TlBiCuCl<sub>6</sub> (#5) by r2SCAN+rVV10 shifted to the HSE06 gap → refractive index at 589 nm (at 40° from c) 2.08, refractive index at 589 nm (along b) 2.25, refractive index at 589 nm (at 45° from a) 2.54